Calculated properties

Compound & Symmetry & System & Method & Remark & Result \\
\hline
Sc3Rh & Pnma & (001) surface, 9.0 Å thick & HSE06 & - & density of states within about 0.2 eV of the Fermi level 0.636 states/eV per atom \\
TaTiNb22 & C2/m & - & PET-OMat-S (machine-learned potential) & - & formation energy 0.00 eV per atom \\
BeZnTe2 & I-42d & (110) surface, 8.3 Å thick & TM & doubtful: it includes the strain energy of another functional's geometry & surface energy 0.43 J/m² \\
La2Pt3NiGa4 & P-4m2 & Ga_i^{0} center, 30-atom host supercell, chemical potentials taken from the elemental phases & WC & doubtful: it includes the strain energy of another functional's geometry & formation energy 0.47 eV \\
CaIrGaAl & R3m & (11-20) surface, 12.8 Å thick & HSE06 & doubtful: it includes the strain energy of another functional's geometry & surface energy 1.31 J/m² \\
Nb5CrCN5 & Pm & Hf_Nb center (site 2 of 5), 1 of 10 replaced & SevenNet-0 (machine-learned potential) & not the ground state & substitution energy -1.01 eV \\
K2ThAu2Te4 & C2/m & - & HSE06 & - & computed widest gap near the Fermi level 1.431 eV; computed gap between filled and empty levels 1.431 eV \\
PaO2 & Fm-3m & (110) surface, 5.7 Å thick & PBEsol & - & density of states within about 0.2 eV of the Fermi level 1.516 states/eV per atom \\
alpha-Sr2VO4 & I4/mmm & Ga_V center, 1 of 5 replaced & r2SCAN & - & substitution energy 2.04 eV \\
Ba8Mg & I4/mmm & - & PET-MAD-S 1.6 (machine-learned potential) & - & formation energy 0.02 eV per atom \\
Co4Ni5 & I4/mmm & (001) surface, 6.9 Å thick & r2SCAN & - & density of states within about 0.2 eV of the Fermi level 0.994 states/eV per atom; spin polarisation near the Fermi level -71.99 %; largest spin moment on one atom 2.096 μB \\
Sr4Ga2SiGeN2 & Pm & - & SOGGA11 & - & formation energy -0.54 eV per atom \\